Relaxed structures from a DFT study of O at the Σ17 (530)[001] symmetric tilt grain boundary in bcc W

They can include metastable forms and reference structures, such as a clean host or a free molecule. Learned potentials proposed many of the starting structures, and made any amorphous part.

A periodic cell (1 O and 144 W atoms), relaxed in r2SCAN with the first 24 atoms held:
145
Lattice="9.507 0 0 4.7535 9.2391 0 0 0 26.6667" pbc="T T T"
W 2.265 0.269 0.547
W 5.434 0.269 0.547
W 8.603 0.269 0.547
W 3.806 2.503 0.747
W 6.975 2.503 0.747
W 10.144 2.503 0.747
W 4.998 4.759 1.617
W 8.167 4.759 1.617
W 11.336 4.759 1.617
W 6.641 6.931 1.965
W 9.81 6.931 1.965
W 12.979 6.931 1.965
W 2.679 2.311 24.702
W 5.848 2.311 24.702
W 9.017 2.311 24.702
W 1.037 0.139 25.05
W 4.206 0.139 25.05
W 7.375 0.139 25.05
W 4.599 7.122 25.92
W 7.768 7.122 25.92
W 10.937 7.122 25.92
W 3.057 4.889 26.119
W 6.226 4.889 26.119
W 9.395 4.889 26.119
W 5.219 9.088 2.647
W 8.387 9.088 2.648
W 11.556 9.088 2.648
W 2.024 2.052 3.091
W 5.191 2.051 3.093
W 8.361 2.052 3.092
W 3.526 4.194 3.689
W 6.695 4.193 3.689
W 9.864 4.194 3.691
W 5.113 6.395 4.214
W 8.283 6.395 4.213
W 11.452 6.396 4.214
W 6.729 8.558 4.767
W 9.899 8.557 4.766
W 13.068 8.558 4.767
W 3.556 1.498 5.289
W 6.727 1.496 5.291
W 9.894 1.497 5.292
W 1.955 3.664 5.849
W 8.295 3.663 5.848
W 5.125 3.663 5.85
W 3.539 5.842 6.368
W 6.706 5.841 6.365
W 9.877 5.844 6.371
W 5.129 8.012 6.94
W 8.297 8.011 6.935
W 11.472 8.01 6.941
W 5.128 0.95 7.454
W 1.957 0.954 7.456
W 8.303 0.95 7.456
W 3.526 3.118 8.013
W 6.698 3.116 8.013
W 9.868 3.114 8.012
W 5.106 5.295 8.544
W 8.273 5.292 8.537
W 11.445 5.295 8.547
W 13.061 7.447 9.103
W 6.713 7.454 9.08
W 9.892 7.453 9.102
W 0.39 0.414 9.624
W 3.558 0.423 9.604
W 6.744 0.42 9.608
W 1.898 2.553 10.226
W 5.063 2.579 10.205
W 8.239 2.553 10.223
W 9.788 4.707 10.657
W 3.447 4.757 10.675
W 6.62 4.752 10.663
W 8.318 6.871 11.29
W 5.201 6.904 11.362
W 11.506 6.905 11.36
W 9.998 9.226 11.621
W 6.84 9.091 11.681
W 13.181 9.078 11.708
W 3.303 2.097 12.611
W 6.479 2.121 12.583
W 9.625 2.09 12.616
O 9.824 7.383 12.605
W 4.825 4.343 12.777
W 7.991 4.346 12.782
W 11.178 4.32 12.78
W 5.713 8.939 13.891
W 8.912 8.919 13.909
W 12.1 9.008 13.95
W 4.199 6.732 14.143
W 7.322 6.685 14.22
W 10.66 6.646 14.349
W 2.94 4.477 14.949
W 6.09 4.468 14.946
W 9.277 4.487 14.939
W 1.286 2.309 15.308
W 4.454 2.286 15.291
W 7.627 2.317 15.313
W 5.89 0.149 16.008
W 2.722 0.161 15.983
W 9.073 0.162 15.996
W 5.917 7.188 16.467
W 9.08 7.186 16.475
W 12.271 7.192 16.498
W 4.4 5.033 17.044
W 7.566 5.032 17.044
W 10.738 5.029 17.059
W 2.808 2.845 17.564
W 5.974 2.84 17.565
W 9.146 2.847 17.567
W 1.197 0.683 18.122
W 4.362 0.681 18.121
W 7.536 0.686 18.124
W 4.369 7.746 18.656
W 7.532 7.742 18.653
W 10.703 7.741 18.659
W 5.961 5.573 19.21
W 9.13 5.573 19.211
W 12.301 5.573 19.215
W 4.376 3.394 19.723
W 7.545 3.395 19.725
W 10.715 3.393 19.729
W 2.776 1.228 20.294
W 5.945 1.226 20.297
W 9.115 1.229 20.297
W 5.946 8.287 20.818
W 9.113 8.287 20.82
W 12.284 8.288 20.82
W 4.374 6.118 21.377
W 7.542 6.119 21.374
W 10.711 6.119 21.376
W 2.79 3.94 21.901
W 5.959 3.942 21.9
W 9.128 3.942 21.9
W 1.174 1.779 22.453
W 4.343 1.78 22.452
W 7.512 1.78 22.453
W 7.504 8.817 22.974
W 10.672 8.816 22.975
W 13.841 8.817 22.975
W 6.001 6.674 23.575
W 9.17 6.674 23.575
W 12.339 6.674 23.574
W 4.438 4.471 24.02
W 7.606 4.471 24.019
W 10.775 4.471 24.019

A periodic cell (1 O and 144 W atoms), relaxed in r2SCAN with the first 24 atoms held:
145
Lattice="9.507 0 0 4.7535 9.2391 0 0 0 26.6667" pbc="T T T"
W 2.265 0.269 0.547
W 5.434 0.269 0.547
W 8.603 0.269 0.547
W 3.806 2.503 0.747
W 6.975 2.503 0.747
W 10.144 2.503 0.747
W 4.998 4.759 1.617
W 8.167 4.759 1.617
W 11.336 4.759 1.617
W 6.641 6.931 1.965
W 9.81 6.931 1.965
W 12.979 6.931 1.965
W 2.679 2.311 24.702
W 5.848 2.311 24.702
W 9.017 2.311 24.702
W 1.037 0.139 25.05
W 4.206 0.139 25.05
W 7.375 0.139 25.05
W 4.599 7.122 25.92
W 7.768 7.122 25.92
W 10.937 7.122 25.92
W 3.057 4.889 26.119
W 6.226 4.889 26.119
W 9.395 4.889 26.119
W 5.224 9.09 2.649
W 8.393 9.089 2.648
W 11.563 9.09 2.648
W 2.033 2.052 3.091
W 5.202 2.053 3.094
W 8.372 2.053 3.091
W 3.537 4.196 3.691
W 6.705 4.197 3.69
W 9.874 4.197 3.689
W 5.128 6.397 4.214
W 8.297 6.397 4.213
W 11.467 6.398 4.214
W 6.745 8.56 4.767
W 9.915 8.559 4.766
W 13.083 8.56 4.766
W 3.575 1.499 5.291
W 6.742 1.5 5.292
W 9.911 1.501 5.293
W 1.973 3.667 5.846
W 5.146 3.667 5.847
W 8.312 3.668 5.849
W 3.561 5.846 6.368
W 6.729 5.847 6.369
W 9.898 5.847 6.371
W 5.158 8.012 6.938
W 8.327 8.016 6.937
W 11.495 8.013 6.942
W 1.992 0.957 7.454
W 5.163 0.952 7.455
W 8.327 0.953 7.452
W 3.564 3.126 8
W 6.74 3.123 8.014
W 9.898 3.123 8.019
W 5.146 5.303 8.543
W 8.309 5.311 8.541
W 11.482 5.302 8.544
W 6.762 7.464 9.096
W 9.929 7.469 9.105
W 13.094 7.456 9.093
W 0.414 0.403 9.597
W 3.599 0.415 9.612
W 6.767 0.415 9.623
W 1.921 2.574 10.177
W 5.115 2.57 10.173
W 8.293 2.569 10.216
W 3.508 4.772 10.662
W 6.672 4.77 10.665
W 9.812 4.806 10.655
W 5.24 6.923 11.348
W 11.577 6.895 11.379
W 8.388 6.961 11.367
W 6.896 9.095 11.714
W 10.077 9.081 11.731
W 13.221 9.078 11.688
O 1.608 2.252 12.247
W 3.638 2.071 12.373
W 6.591 2.093 12.489
W 4.911 4.339 12.767
W 8.078 4.325 12.769
W 11.181 4.258 12.76
W 9.311 1.913 13.246
W 5.636 8.809 13.894
W 11.985 8.941 13.877
W 8.787 8.994 13.892
W 4.088 6.699 14.025
W 7.304 6.703 14.131
W 10.464 6.703 14.124
W 2.875 4.461 14.952
W 6.07 4.483 14.967
W 9.234 4.502 14.983
W 4.42 2.288 15.273
W 1.248 2.317 15.449
W 7.56 2.321 15.373
W 2.668 0.13 16.012
W 5.845 0.144 15.99
W 9.017 0.143 15.979
W 9.043 7.191 16.448
W 12.214 7.187 16.44
W 5.871 7.167 16.465
W 4.357 5.037 17.031
W 7.529 5.044 17.057
W 10.705 5.051 17.059
W 2.778 2.839 17.586
W 5.934 2.836 17.572
W 9.111 2.841 17.58
W 1.154 0.667 18.137
W 4.329 0.676 18.121
W 7.496 0.678 18.122
W 4.329 7.739 18.645
W 10.671 7.743 18.647
W 7.501 7.739 18.657
W 5.929 5.571 19.208
W 9.101 5.574 19.209
W 12.273 5.575 19.208
W 4.351 3.395 19.728
W 7.514 3.396 19.734
W 10.689 3.394 19.736
W 2.753 1.223 20.302
W 5.924 1.222 20.297
W 9.089 1.225 20.297
W 5.923 8.282 20.82
W 9.094 8.284 20.817
W 12.262 8.285 20.817
W 4.354 6.119 21.375
W 7.524 6.119 21.377
W 10.693 6.119 21.375
W 2.776 3.942 21.901
W 5.944 3.94 21.9
W 9.113 3.941 21.901
W 1.16 1.777 22.454
W 4.329 1.778 22.455
W 7.497 1.777 22.453
W 7.492 8.815 22.977
W 10.661 8.815 22.975
W 13.83 8.816 22.976
W 5.99 6.672 23.574
W 9.159 6.673 23.572
W 12.329 6.673 23.574
W 4.43 4.47 24.02
W 7.6 4.47 24.018
W 10.769 4.47 24.018

A periodic cell (1 O and 144 W atoms), relaxed in r2SCAN with the first 24 atoms held:
145
Lattice="9.507 0 0 4.7535 9.2391 0 0 0 26.6667" pbc="T T T"
W 2.265 0.269 0.547
W 5.434 0.269 0.547
W 8.603 0.269 0.547
W 3.806 2.503 0.747
W 6.975 2.503 0.747
W 10.144 2.503 0.747
W 4.998 4.759 1.617
W 8.167 4.759 1.617
W 11.336 4.759 1.617
W 6.641 6.931 1.965
W 9.81 6.931 1.965
W 12.979 6.931 1.965
W 2.679 2.311 24.702
W 5.848 2.311 24.702
W 9.017 2.311 24.702
W 1.037 0.139 25.05
W 4.206 0.139 25.05
W 7.375 0.139 25.05
W 4.599 7.122 25.92
W 7.768 7.122 25.92
W 10.937 7.122 25.92
W 3.057 4.889 26.119
W 6.226 4.889 26.119
W 9.395 4.889 26.119
W 5.221 9.085 2.647
W 8.391 9.085 2.648
W 11.559 9.085 2.649
W 2.028 2.048 3.096
W 5.197 2.049 3.096
W 8.366 2.048 3.094
W 3.532 4.19 3.691
W 6.701 4.189 3.69
W 9.87 4.19 3.692
W 5.122 6.389 4.213
W 8.291 6.389 4.215
W 11.46 6.389 4.215
W 6.74 8.552 4.77
W 9.907 8.551 4.77
W 13.077 8.55 4.768
W 3.566 1.49 5.294
W 6.736 1.49 5.295
W 9.906 1.49 5.294
W 1.966 3.656 5.854
W 5.137 3.655 5.853
W 8.305 3.656 5.851
W 3.552 5.832 6.368
W 6.721 5.832 6.367
W 9.888 5.834 6.374
W 5.153 8.002 6.937
W 8.316 8.001 6.943
W 11.485 8 6.941
W 1.975 0.94 7.463
W 5.146 0.939 7.464
W 8.318 0.941 7.458
W 3.543 3.105 8.016
W 6.714 3.107 8.017
W 9.883 3.103 8.014
W 5.133 5.287 8.549
W 8.29 5.285 8.546
W 11.461 5.288 8.556
W 6.746 7.441 9.1
W 9.916 7.445 9.111
W 13.099 7.448 9.079
W 0.42 0.408 9.629
W 3.582 0.406 9.62
W 6.761 0.405 9.616
W 1.921 2.545 10.231
W 8.26 2.54 10.213
W 5.086 2.553 10.218
W 9.79 4.699 10.641
W 3.475 4.746 10.654
W 6.638 4.742 10.68
W 11.665 6.968 11.333
W 5.255 6.904 11.39
W 8.364 6.917 11.364
W 6.878 9.085 11.705
W 13.221 9.09 11.705
W 10.037 9.159 11.689
O 10.161 6.048 12.295
W 3.315 2.1 12.581
W 6.471 2.106 12.6
W 9.634 2.096 12.645
W 7.916 4.231 12.827
W 11.12 4.249 12.825
W 4.799 4.351 12.789
W 5.686 8.949 13.893
W 8.848 8.923 13.873
W 12.016 8.947 13.896
W 7.339 6.736 14.157
W 4.196 6.751 14.158
W 10.548 6.746 14.283
W 2.907 4.514 14.947
W 6.059 4.5 14.955
W 9.204 4.5 14.975
W 1.261 2.323 15.297
W 4.429 2.319 15.312
W 7.585 2.309 15.322
W 2.706 0.173 15.981
W 5.869 0.18 15.999
W 9.04 0.175 15.989
W 5.897 7.207 16.461
W 9.062 7.209 16.47
W 12.234 7.205 16.476
W 10.711 5.05 17.046
W 4.373 5.055 17.044
W 7.536 5.055 17.05
W 2.786 2.863 17.558
W 5.952 2.86 17.569
W 9.123 2.861 17.566
W 1.175 0.7 18.113
W 4.341 0.695 18.118
W 7.513 0.695 18.119
W 4.347 7.758 18.648
W 7.509 7.758 18.653
W 10.682 7.756 18.651
W 5.943 5.587 19.209
W 9.111 5.59 19.207
W 12.282 5.588 19.208
W 4.36 3.407 19.722
W 7.529 3.406 19.723
W 10.7 3.407 19.723
W 2.761 1.24 20.291
W 5.93 1.237 20.294
W 9.101 1.238 20.293
W 5.933 8.298 20.813
W 9.101 8.297 20.817
W 12.272 8.297 20.817
W 4.362 6.129 21.373
W 7.53 6.127 21.374
W 10.7 6.128 21.373
W 2.78 3.949 21.898
W 5.949 3.948 21.898
W 9.118 3.949 21.897
W 1.165 1.786 22.451
W 4.335 1.786 22.451
W 7.504 1.786 22.451
W 7.497 8.823 22.972
W 10.666 8.822 22.973
W 13.835 8.822 22.973
W 5.995 6.678 23.572
W 9.164 6.678 23.573
W 12.333 6.678 23.573
W 4.434 4.474 24.018
W 7.602 4.474 24.018
W 10.771 4.474 24.017

A periodic cell (1 O and 144 W atoms), relaxed in r2SCAN with the first 24 atoms held:
145
Lattice="9.507 0 0 4.7535 9.2391 0 0 0 26.6667" pbc="T T T"
W 2.265 0.269 0.547
W 5.434 0.269 0.547
W 8.603 0.269 0.547
W 3.806 2.503 0.747
W 6.975 2.503 0.747
W 10.144 2.503 0.747
W 4.998 4.759 1.617
W 8.167 4.759 1.617
W 11.336 4.759 1.617
W 6.641 6.931 1.965
W 9.81 6.931 1.965
W 12.979 6.931 1.965
W 2.679 2.311 24.702
W 5.848 2.311 24.702
W 9.017 2.311 24.702
W 1.037 0.139 25.05
W 4.206 0.139 25.05
W 7.375 0.139 25.05
W 4.599 7.122 25.92
W 7.768 7.122 25.92
W 10.937 7.122 25.92
W 3.057 4.889 26.119
W 6.226 4.889 26.119
W 9.395 4.889 26.119
W 5.215 9.077 2.648
W 8.384 9.077 2.647
W 11.552 9.078 2.648
W 2.019 2.039 3.091
W 5.187 2.039 3.092
W 8.358 2.038 3.09
W 3.522 4.177 3.686
W 6.691 4.176 3.686
W 9.861 4.177 3.686
W 5.108 6.377 4.213
W 8.279 6.377 4.213
W 11.448 6.377 4.214
W 6.723 8.536 4.765
W 9.894 8.536 4.767
W 13.06 8.535 4.767
W 3.552 1.47 5.29
W 6.72 1.47 5.293
W 9.888 1.471 5.292
W 1.949 3.634 5.846
W 5.119 3.633 5.847
W 8.287 3.631 5.844
W 3.531 5.812 6.364
W 6.699 5.81 6.358
W 9.868 5.81 6.364
W 5.12 7.98 6.939
W 8.293 7.978 6.936
W 11.463 7.977 6.944
W 1.951 0.917 7.455
W 5.123 0.911 7.463
W 8.288 0.912 7.46
W 3.52 3.073 8.009
W 6.688 3.072 8.011
W 9.856 3.074 8.008
W 8.261 5.245 8.519
W 5.093 5.251 8.534
W 11.433 5.251 8.534
W 6.703 7.41 9.069
W 9.884 7.399 9.1
W 13.05 7.41 9.106
W 0.386 0.378 9.616
W 3.564 0.373 9.611
W 6.726 0.371 9.64
W 1.879 2.527 10.213
W 5.053 2.503 10.23
W 8.223 2.504 10.225
W 6.592 4.692 10.644
W 3.437 4.699 10.65
W 9.765 4.686 10.654
W 8.293 6.79 11.234
W 11.578 6.843 11.338
W 5.218 6.872 11.371
W 9.975 9.039 11.682
W 6.831 9.092 11.65
W 13.201 9.053 11.703
W 6.444 2.039 12.607
W 3.3 2.107 12.576
W 9.618 2.09 12.66
W 7.906 4.279 12.781
W 4.783 4.351 12.78
W 11.11 4.352 12.781
O 9.169 7.337 13.031
W 5.772 8.946 13.892
W 12.105 8.961 13.924
W 8.909 9.178 13.986
W 4.263 6.762 14.195
W 10.664 6.726 14.302
W 7.476 6.761 14.256
W 2.932 4.54 14.929
W 9.267 4.509 14.919
W 6.104 4.554 14.92
W 1.297 2.35 15.302
W 4.484 2.384 15.333
W 7.632 2.35 15.316
W 2.723 0.203 16.039
W 5.925 0.218 16.013
W 9.092 0.206 15.989
W 5.933 7.228 16.478
W 12.284 7.24 16.503
W 9.102 7.252 16.486
W 4.406 5.082 17.04
W 7.575 5.08 17.042
W 10.743 5.076 17.041
W 2.814 2.891 17.563
W 5.988 2.9 17.57
W 9.153 2.894 17.559
W 1.196 0.726 18.136
W 4.379 0.728 18.135
W 7.549 0.729 18.127
W 4.375 7.783 18.658
W 7.54 7.778 18.665
W 10.716 7.783 18.663
W 5.969 5.61 19.212
W 9.14 5.613 19.207
W 12.309 5.607 19.212
W 4.383 3.432 19.726
W 7.555 3.432 19.728
W 10.721 3.43 19.727
W 2.782 1.26 20.299
W 5.954 1.261 20.3
W 9.12 1.263 20.299
W 5.95 8.316 20.822
W 9.12 8.316 20.824
W 12.289 8.316 20.821
W 4.379 6.143 21.376
W 7.548 6.143 21.377
W 10.717 6.144 21.377
W 2.794 3.963 21.901
W 5.964 3.965 21.901
W 9.133 3.966 21.9
W 1.177 1.799 22.457
W 4.347 1.799 22.455
W 7.515 1.799 22.456
W 7.506 8.833 22.973
W 10.675 8.833 22.973
W 13.844 8.833 22.974
W 6.005 6.686 23.576
W 9.175 6.687 23.576
W 12.343 6.687 23.575
W 4.441 4.481 24.02
W 7.61 4.481 24.02
W 10.78 4.481 24.02

A periodic cell (1 O and 144 W atoms), relaxed in r2SCAN with the first 24 atoms held:
145
Lattice="9.507 0 0 4.7535 9.2391 0 0 0 26.6667" pbc="T T T"
W 2.265 0.269 0.547
W 5.434 0.269 0.547
W 8.603 0.269 0.547
W 3.806 2.503 0.747
W 6.975 2.503 0.747
W 10.144 2.503 0.747
W 4.998 4.759 1.617
W 8.167 4.759 1.617
W 11.336 4.759 1.617
W 6.641 6.931 1.965
W 9.81 6.931 1.965
W 12.979 6.931 1.965
W 2.679 2.311 24.702
W 5.848 2.311 24.702
W 9.017 2.311 24.702
W 1.037 0.139 25.05
W 4.206 0.139 25.05
W 7.375 0.139 25.05
W 4.599 7.122 25.92
W 7.768 7.122 25.92
W 10.937 7.122 25.92
W 3.057 4.889 26.119
W 6.226 4.889 26.119
W 9.395 4.889 26.119
W 5.221 9.079 2.648
W 8.389 9.08 2.649
W 11.558 9.08 2.65
W 2.028 2.041 3.094
W 5.197 2.041 3.094
W 8.367 2.041 3.094
W 3.533 4.179 3.689
W 6.701 4.18 3.689
W 9.871 4.18 3.689
W 5.122 6.38 4.215
W 8.292 6.38 4.215
W 11.461 6.379 4.215
W 6.738 8.539 4.769
W 9.908 8.539 4.77
W 13.076 8.539 4.771
W 3.568 1.473 5.295
W 6.736 1.475 5.296
W 9.905 1.473 5.293
W 1.968 3.637 5.849
W 5.138 3.638 5.849
W 8.305 3.639 5.849
W 3.554 5.818 6.367
W 6.722 5.817 6.369
W 9.891 5.818 6.369
W 5.147 7.983 6.946
W 8.318 7.981 6.945
W 11.487 7.983 6.944
W 1.978 0.913 7.465
W 5.148 0.916 7.468
W 8.314 0.918 7.467
W 3.55 3.079 8.008
W 6.717 3.081 8.014
W 9.887 3.076 8.004
W 5.128 5.264 8.537
W 8.298 5.26 8.538
W 11.473 5.263 8.532
W 6.749 7.415 9.106
W 9.914 7.413 9.112
W 13.081 7.424 9.106
W 0.418 0.375 9.634
W 3.587 0.377 9.629
W 6.749 0.376 9.638
W 1.92 2.513 10.2
W 5.081 2.518 10.22
W 8.255 2.509 10.216
W 3.485 4.723 10.64
W 6.638 4.717 10.642
W 9.845 4.69 10.616
W 8.419 6.872 11.343
W 5.238 6.887 11.375
W 11.583 6.865 11.372
W 10.049 9.024 11.736
W 6.895 9.057 11.717
W 13.219 9.053 11.712
W 3.303 2.123 12.539
W 6.43 2.06 12.579
W 9.612 2.095 12.595
W 7.975 4.21 12.731
W 11.196 4.27 12.743
W 4.832 4.35 12.77
O 8.809 6.03 13.307
W 5.677 8.991 13.902
W 12.022 8.992 13.905
W 8.852 9.113 13.935
W 4.143 6.768 14.114
W 10.593 6.805 14.211
W 7.202 6.853 14.184
W 2.91 4.537 14.923
W 6.06 4.537 14.948
W 9.268 4.522 14.918
W 4.439 2.35 15.306
W 1.261 2.36 15.312
W 7.594 2.35 15.307
W 2.691 0.193 16.026
W 5.879 0.205 16.01
W 9.035 0.204 15.999
W 5.874 7.236 16.485
W 12.24 7.235 16.475
W 9.059 7.252 16.469
W 4.368 5.079 17.033
W 7.55 5.086 17.02
W 10.715 5.085 17.028
W 9.127 2.895 17.549
W 2.786 2.889 17.558
W 5.959 2.891 17.565
W 1.168 0.726 18.129
W 4.345 0.725 18.126
W 7.515 0.723 18.124
W 4.338 7.778 18.66
W 7.513 7.775 18.66
W 10.682 7.778 18.652
W 5.945 5.606 19.204
W 9.114 5.607 19.199
W 12.28 5.605 19.207
W 4.361 3.429 19.719
W 7.533 3.43 19.717
W 10.699 3.429 19.72
W 2.761 1.258 20.295
W 5.932 1.258 20.295
W 9.098 1.26 20.294
W 5.932 8.313 20.817
W 9.102 8.313 20.816
W 12.27 8.313 20.817
W 4.362 6.14 21.374
W 7.532 6.141 21.372
W 10.7 6.142 21.371
W 2.78 3.962 21.896
W 5.95 3.963 21.895
W 9.119 3.963 21.895
W 7.503 1.798 22.45
W 1.165 1.797 22.453
W 4.335 1.797 22.451
W 7.497 8.832 22.972
W 10.665 8.832 22.973
W 13.834 8.832 22.973
W 5.995 6.685 23.572
W 9.164 6.685 23.571
W 12.333 6.685 23.572
W 4.435 4.479 24.017
W 7.603 4.48 24.017
W 10.772 4.481 24.016

A periodic cell (1 O and 144 W atoms), relaxed in r2SCAN with the first 24 atoms held:
145
Lattice="9.507 0 0 4.7535 9.2391 0 0 0 26.6667" pbc="T T T"
W 2.265 0.269 0.547
W 5.434 0.269 0.547
W 8.603 0.269 0.547
W 3.806 2.503 0.747
W 6.975 2.503 0.747
W 10.144 2.503 0.747
W 4.998 4.759 1.617
W 8.167 4.759 1.617
W 11.336 4.759 1.617
W 6.641 6.931 1.965
W 9.81 6.931 1.965
W 12.979 6.931 1.965
W 2.679 2.311 24.702
W 5.848 2.311 24.702
W 9.017 2.311 24.702
W 1.037 0.139 25.05
W 4.206 0.139 25.05
W 7.375 0.139 25.05
W 4.599 7.122 25.92
W 7.768 7.122 25.92
W 10.937 7.122 25.92
W 3.057 4.889 26.119
W 6.226 4.889 26.119
W 9.395 4.889 26.119
W 5.221 9.08 2.649
W 8.391 9.08 2.647
W 11.56 9.081 2.648
W 2.029 2.043 3.093
W 5.2 2.043 3.097
W 8.368 2.044 3.094
W 3.533 4.181 3.689
W 6.703 4.182 3.689
W 9.872 4.181 3.688
W 5.124 6.38 4.215
W 8.293 6.38 4.214
W 11.463 6.382 4.214
W 6.741 8.542 4.768
W 9.91 8.542 4.768
W 13.079 8.543 4.77
W 3.572 1.478 5.29
W 6.738 1.478 5.293
W 9.908 1.478 5.295
W 1.972 3.642 5.849
W 5.141 3.644 5.85
W 8.309 3.639 5.854
W 3.556 5.822 6.364
W 6.721 5.818 6.365
W 9.893 5.819 6.364
W 5.152 7.978 6.934
W 8.321 7.983 6.941
W 11.49 7.986 6.943
W 1.988 0.923 7.457
W 5.155 0.923 7.461
W 8.318 0.922 7.467
W 3.56 3.087 8.001
W 6.722 3.077 8.019
W 9.887 3.078 8.02
W 5.133 5.259 8.543
W 8.29 5.266 8.536
W 11.466 5.266 8.537
W 6.758 7.409 9.102
W 9.92 7.431 9.093
W 13.09 7.41 9.1
W 0.439 0.32 9.585
W 3.603 0.385 9.615
W 6.768 0.38 9.63
W 1.952 2.489 10.217
W 5.093 2.517 10.234
W 8.272 2.489 10.268
W 3.467 4.718 10.647
W 9.796 4.808 10.6
W 6.637 4.702 10.66
W 5.262 6.871 11.389
W 8.405 6.904 11.37
W 11.585 6.878 11.377
O 9.939 2.919 11.561
W 10.064 9.046 11.713
W 13.244 9.047 11.676
W 6.913 9.085 11.702
W 3.356 2.092 12.578
W 6.354 2.087 12.702
W 4.772 4.338 12.78
W 11.089 4.31 12.771
W 7.879 4.421 12.863
W 9.266 1.917 13.236
W 5.704 8.924 13.893
W 12.05 8.948 13.875
W 8.867 8.972 13.904
W 4.158 6.748 14.143
W 10.531 6.74 14.14
W 7.361 6.755 14.214
W 2.879 4.51 14.931
W 6.042 4.545 14.948
W 9.222 4.55 14.974
W 4.423 2.344 15.318
W 1.26 2.359 15.376
W 7.563 2.367 15.364
W 2.702 0.192 15.999
W 5.877 0.193 15.972
W 9.04 0.198 15.98
W 5.883 7.23 16.478
W 9.065 7.229 16.467
W 12.23 7.228 16.457
W 4.359 5.077 17.039
W 10.711 5.079 17.048
W 7.526 5.079 17.055
W 2.781 2.88 17.577
W 5.938 2.884 17.572
W 9.114 2.884 17.577
W 1.167 0.714 18.125
W 4.342 0.712 18.12
W 7.505 0.715 18.122
W 4.341 7.775 18.648
W 10.683 7.775 18.643
W 7.511 7.774 18.652
W 5.937 5.605 19.21
W 9.11 5.604 19.212
W 12.279 5.604 19.209
W 4.358 3.422 19.728
W 7.523 3.424 19.733
W 10.697 3.424 19.732
W 2.76 1.249 20.296
W 5.93 1.25 20.295
W 9.096 1.251 20.294
W 5.929 8.309 20.818
W 9.1 8.309 20.817
W 12.267 8.309 20.817
W 4.36 6.139 21.375
W 7.53 6.14 21.375
W 10.698 6.141 21.374
W 2.778 3.959 21.901
W 5.948 3.959 21.899
W 9.117 3.958 21.9
W 1.163 1.793 22.455
W 4.332 1.794 22.456
W 7.501 1.793 22.454
W 7.495 8.829 22.973
W 10.664 8.83 22.973
W 13.833 8.829 22.973
W 5.994 6.683 23.574
W 9.162 6.684 23.572
W 12.332 6.683 23.574
W 4.435 4.479 24.02
W 7.603 4.478 24.017
W 10.773 4.479 24.018

A periodic cell (1 O and 143 W atoms), relaxed in r2SCAN with the first 24 atoms held:
144
Lattice="9.507 0 0 4.7535 9.2391 0 0 0 26.6667" pbc="T T T"
W 2.265 0.269 0.547
W 5.434 0.269 0.547
W 8.603 0.269 0.547
W 3.806 2.503 0.747
W 6.975 2.503 0.747
W 10.144 2.503 0.747
W 4.998 4.759 1.617
W 8.167 4.759 1.617
W 11.336 4.759 1.617
W 6.641 6.931 1.965
W 9.81 6.931 1.965
W 12.979 6.931 1.965
W 2.679 2.311 24.702
W 5.848 2.311 24.702
W 9.017 2.311 24.702
W 1.037 0.139 25.05
W 4.206 0.139 25.05
W 7.375 0.139 25.05
W 4.599 7.122 25.92
W 7.768 7.122 25.92
W 10.937 7.122 25.92
W 3.057 4.889 26.119
W 6.226 4.889 26.119
W 9.395 4.889 26.119
W 5.229 9.086 2.661
W 8.399 9.084 2.659
W 11.569 9.085 2.659
W 2.041 2.045 3.112
W 5.211 2.046 3.111
W 8.38 2.046 3.112
W 3.549 4.187 3.706
W 6.72 4.186 3.706
W 9.888 4.187 3.708
W 5.145 6.382 4.231
W 8.314 6.381 4.237
W 11.482 6.382 4.237
W 6.762 8.542 4.789
W 9.93 8.539 4.787
W 13.098 8.542 4.788
W 3.595 1.479 5.314
W 6.765 1.481 5.317
W 9.932 1.482 5.324
W 1.995 3.644 5.882
W 5.17 3.648 5.878
W 8.341 3.648 5.885
W 3.583 5.82 6.403
W 6.764 5.82 6.399
W 9.928 5.818 6.414
W 5.188 7.98 6.966
W 8.356 7.983 6.972
W 11.521 7.982 6.977
W 2.016 0.925 7.489
W 5.189 0.919 7.485
W 8.356 0.927 7.492
W 3.587 3.085 8.033
W 6.769 3.088 8.047
W 9.929 3.101 8.084
W 5.17 5.265 8.576
W 8.368 5.265 8.615
W 11.501 5.255 8.62
W 6.795 7.413 9.132
W 13.128 7.431 9.138
W 9.969 7.399 9.162
W 0.464 0.377 9.646
W 3.631 0.382 9.636
W 6.811 0.395 9.653
W 5.135 2.514 10.23
W 1.961 2.523 10.291
W 8.329 2.553 10.279
W 3.563 4.688 10.661
W 6.701 4.72 10.663
W 9.961 4.685 10.945
W 5.289 6.879 11.417
W 8.44 6.857 11.414
W 11.631 6.904 11.391
W 10.082 9.038 11.711
W 6.926 9.05 11.717
W 13.275 9.1 11.725
W 6.481 2.024 12.605
W 3.284 2.092 12.588
W 4.88 4.287 12.744
O 11.134 5.317 12.708
W 9.662 2.156 12.774
W 7.886 4.301 12.819
W 12.031 8.913 13.887
W 5.683 8.986 13.874
W 8.843 8.986 13.887
W 4.204 6.737 14.143
W 10.513 6.737 14.113
W 7.339 6.768 14.139
W 2.711 4.508 14.593
W 6.002 4.543 14.929
W 9.118 4.509 14.953
W 4.337 2.391 15.248
W 7.531 2.336 15.306
W 10.707 2.35 15.269
W 5.828 0.207 15.948
W 2.667 0.191 15.965
W 9.002 0.198 15.966
W 5.845 7.221 16.429
W 9.021 7.235 16.431
W 12.18 7.204 16.402
W 4.284 5.067 16.939
W 7.485 5.075 17.015
W 10.672 5.063 16.957
W 2.736 2.898 17.49
W 5.897 2.883 17.524
W 9.073 2.878 17.546
W 1.132 0.714 18.093
W 4.301 0.717 18.086
W 7.466 0.711 18.09
W 4.3 7.767 18.608
W 7.471 7.768 18.621
W 10.643 7.769 18.605
W 5.893 5.601 19.168
W 9.077 5.601 19.17
W 12.238 5.598 19.152
W 4.32 3.426 19.683
W 7.491 3.423 19.693
W 10.666 3.422 19.688
W 9.067 1.248 20.27
W 2.729 1.253 20.261
W 5.897 1.25 20.267
W 5.903 8.307 20.791
W 9.073 8.307 20.791
W 12.241 8.305 20.79
W 4.333 6.138 21.34
W 7.503 6.137 21.347
W 10.674 6.138 21.34
W 2.756 3.959 21.872
W 5.922 3.958 21.874
W 9.095 3.959 21.875
W 1.147 1.794 22.435
W 4.314 1.794 22.434
W 7.483 1.793 22.433
W 7.483 8.832 22.958
W 10.652 8.83 22.96
W 13.821 8.83 22.96
W 5.979 6.683 23.555
W 9.147 6.683 23.557
W 12.316 6.683 23.556
W 4.422 4.481 24.002
W 7.591 4.479 24.004
W 10.76 4.481 24.002
